HSE06 predicts that the (100) surface of GeSc2Te4 in I-4m2 (5.8 Å film) has a theoretical bandgap of 1.42 eV.

PBEsol+DMFT gives MoTa$_{4}$C$_{4}$ in I4/m, #87 a theoretical bandgap of 0.00 eV.

HSE06 predicts that a (11$\bar{2}$0)-oriented surface of ZnCo$_{2}$ScGe$_{2}$ in P$\bar{3}$m1, #164 (5.9 Å film) has a theoretical bandgap of 0.00 eV.

HSE12 predicts that In$_{5}$N$_{4}$P in R3m, #160 has a theoretical bandgap of 0.00 eV.

HISS gives a (110)-oriented surface of Zn$_{2}$HgS$_{3}$ in P2$_{1}$, #4 (3.8 Å film) a theoretical bandgap of 3.71 eV.

HSE06 predicts that a (10$\bar{1}$0)-oriented surface of Al$_{2}$Co$_{3}$Mo$_{3}$ in R32, #155 (4.0 Å film) has a theoretical bandgap of 0.00 eV.

HSE06 predicts that a (11$\bar{2}$0)-oriented surface of LuFrS$_{2}$ in P6$_{3}$/mmc, #194 (9.9 Å film) has a theoretical bandgap of 2.94 eV.

optPBE-vdW predicts that the (11-20) surface of MgHgI2 in R-3m (10.2 Å film) has a theoretical bandgap of 2.45 eV.

HSE06 gives a (101)-oriented surface of CuNiZr$_{4}$ in P4/mcc, #124 (6.0 Å film) a theoretical bandgap of 0.00 eV.

PBEsol gives the (110) surface of Y3ScIr4 in P4/mmm (6.9 Å film) a theoretical bandgap of 0.00 eV.

r2SCAN gives a (110)-oriented surface of Pt$_{3}$Sb$_{2}$ in Ibam, #72 (16.7 Å film) a theoretical bandgap of 0.00 eV.

evGW0@r2SCAN predicts that TlCl (thallium(I) chloride) in Fm$\bar{3}$m, #225 has a theoretical bandgap of 4.14 eV. As measured, TlCl (cubic, Pm-3m) has a band gap of 3.2 eV.